Computed values

Compound  Case  Method  Remark  Density of states within about 0.4 eV of the Fermi level [states/eV per atom]
HfZrTaS₆  Br substituting for S (next to 1 Hf and 2 Zr) in a sheet, site fraction 1/18  DFT-LDA  doubtful: the cells may differ in a second way, such as a distortion that only some of them made, so their differences needn't come from the stated change  0.388